Computed values

Q: What does DFT-r2SCAN give for Sn3Ge3N8 (space group C2) (+1% uniaxial strain along [100], other dimensions held) (remark: doubtful)?
A: The direction-averaged hole mass mh (harmonic mean) is 1.553 m_0.

Q: What does DFT-PBE give for InAlO3 (space group R32) (remark: doubtful)?
A: The direction-averaged hole mass mh (harmonic mean) is 1.745 m_0.

Task: estimate the PW91 result for a sheet of Ga2SeS (uniaxial Δa/a0 = +1%, with a the shortest lattice vector) (remark: doubtful).
Answer: direction-averaged hole mass mh (harmonic mean) 2.107 m_0

Q: What does DFT-r2SCAN give for Sr4ZrTi3O12 (space group Pmmm, No. 47) (at a pressure of 4 GPa)?
A: The direction-averaged hole mass mh (harmonic mean) is 1.278 m_0.

Task: estimate the DFT (LDA) result for CaZn3O4 (space group I-42m) (-0.5% uniaxial strain along [100]).
Answer: direction-averaged hole mass mh (harmonic mean) 1.083 m_0, E(ε) − E(0) 0.047 meV atom⁻¹ and uniaxial normal stress (compression negative) -0.233 GPa

Q: What does GLLB-SC give for NaSbF6 (space group Fm-3m) (remark: doubtful: the pseudopotential, basis or grid may have caused an error)?
A: The direction-averaged hole mass mh (harmonic mean) is 8.288 m_0.

Task: estimate the PBE+D3(BJ) result for CdZn3S4 (space group Cm, No. 8) (at a pressure of 12 GPa).
Answer: direction-averaged hole mass mh (harmonic mean) 0.456 m_0

Q: What does revTPSS give for Hf2ZrTiO8 (space group I-42m, No. 121)?
A: The direction-averaged hole mass mh (harmonic mean) is 1.536 m_0.